Simulation summary

## barium thorium telluride (BaThTe4) (C2/m), (1 1 0) facet, thickness t = 5.7 Å
r2SCAN+D4 results
ionization energy: 5.36 eV

## GeSc2SeTe3 (0 1 0) surface (Imm2), thickness t = 14.5 Å
r2SCAN+rVV10 results
γ_surf: 0.46 J m-2

## Al4GaAs3Sb2 (11-20) surface (R3m), thickness t = 8.3 Å
LDA results
remark: doubtful: it includes the strain energy of another functional's geometry
γ_surf: 0.75 J m-2

## AgCoGaO3 (Pmn21), (100) surface, 4.0 Å film
PBE results
electronic density of states near the Fermi level (within about 0.2 eV): 0.371 states/eV per atom
spin polarization near EF: -74.80 %
largest local spin magnetic moment μ_spin: 2.345 μ_B

## Sn2Si4C5Ge (Cm), substitutional B on the Si site (B_Si) (site 3 of 4), doped with 12.5% boron
r²SCAN results
electronic density of states near the Fermi level (within about 0.4 eV): 0.054 states/eV per atom

## Co-Pt-Ni-Al compound Co2PtNiAl4 (P4/mmm), (1 1 0) facet, thickness t = 6.0 Å
PBEsol results
average distance from each atom to its closest neighbor: 2.455 Å
film thickness t from the outermost nuclear positions: 4.325 Å
minimum interatomic distance: 2.385 Å

## Zn2SeTe (P3m1)
PBE results
unit-cell parameter a: 4.212 Å
cell length c: 6.915 Å
mass per unit volume: 5.273 g cm⁻³
average distance from each atom to its closest neighbor: 2.536 Å
minimum interatomic distance: 2.486 Å

## Al2TeSe, free-standing 2D crystal
PBE0@PBE results
remark: doubtful
ionization energy: 5.95 eV

## rutile VO2 (1 0 0) surface, thickness t = 11.5 Å
PBE results
electronic density of states near the Fermi level (within about 0.2 eV): 0.459 states/eV per atom
spin polarization near EF: 96.47 %
largest local spin magnetic moment μ_spin: 1.301 μ_B

## tantalum vanadium molybdenum oxide (TaVMo2O11) (R3m)
PBE+D3(BJ) results
unit-cell parameter a: 5.554 Å
cell length c: 25.04 Å
mass per unit volume: 4.467 g cm⁻³
average distance from each atom to its closest neighbor: 1.781 Å
mean nearest-neighbour (NN) distance of molybdenum for a coordination number of 4: 1.772 Å

## aluminum oxide (Al2O3) (R3m), (11-20) facet, thickness t = 9.0 Å
HSE06@PBE results
electron affinity (EA): 2.94 eV
experiment: Al2O3 (phase not stated): electron affinity 1 eV

## NaCl-type HfC (1 1 0) surface, thickness t = 8.1 Å
PBE results
remark: doubtful: it includes the strain energy of another functional's geometry
γ_surf: 3.63 J m-2
experiment: HfC (phase not stated): mean surface energy 2.13 J/m² (1723 K, multiphase equilibrium)

## P-AuBr, free-standing 2D crystal, 1 ML
PBEsol+D3(BJ) results
electron affinity (EA): 3.34 eV

## indium gallium telluride (InGa3Te4) (P3m1), substitutional Fe on the Ga site (Fe_Ga) (site 1 of 3), 1 out of 12
LDA results
remark: doubtful: the moment doesn't fit the electron count, so bands are partly filled on this k-mesh
net magnetic moment of the simulation cell (spin only): 3.208 μ_B
largest local spin magnetic moment μ_spin: 2.948 μ_B

## Ga6P3Sb2As (P1), neutral antisite As on the Sb sublattice (As_Sb), 48-atom cell, chemical potentials of the pure elements
r²SCAN results
formation energy E_f: -0.68 eV

## GeSi8C3 (P3m1)
GFN1-xTB (tight binding) results
electronic density of states near the Fermi level (within about 0.4 eV): 0.213 states/eV per atom